Calculated properties

Within PET-MAD-S 1.6 (machine-learned potential), SnGe3C2 (P3m1) is found to have a bulk modulus B_0 of 104 GPa.
Within PET-MAD-S 1.6+D3(BJ) (machine-learned potential), YScIn2N4 (P4mm) is found to have a bulk modulus B_0 of 173 GPa.
monoclinic Rh2K2SeS3 (Cm) was studied in PET-OMat-S (machine-learned potential), where its bulk modulus B_0 equals 59 GPa.
orthorhombic AlKSTe (I212121) was studied in PET-OMAD-S (machine-learned potential), where its bulk modulus B_0 equals 25 GPa.
trigonal Ga4In2P5As (P3m1) was studied in DFT (LDA), where its bulk modulus B_0 equals 79 GPa.
PdRh2Se4 (Fd-3m) was studied in hybrid DFT (HSE06), where its bulk modulus B_0 equals 107 GPa.
Within DFT (PBEsol), hexagonal Al3CuCa2 (P63/mmc) is found to have a bulk modulus B_0 of 63 GPa.
Within DFT (PBEsol), cubic B4AsP3 (P-43m) is found to have a bulk modulus B_0 of 163 GPa.
Within hybrid DFT (HSE06), RuCo2Ni2Si10 (I4/mmm) is found to have a bulk modulus B_0 of 190 GPa.
Within MACE-MPA-0 (machine-learned potential), MgCd3Zn2Te2Se4 (Cm) is found to have a bulk modulus B_0 of 42 GPa.
Within EAM (force field), monoclinic AgAu4 (C2/m) (remark: doubtful) is found to have a bulk modulus B_0 of 157 GPa.
Within PET-OMat-S+D3(BJ) (machine-learned potential), SnGeSe4 (P1) is found to have a bulk modulus B_0 of 16 GPa.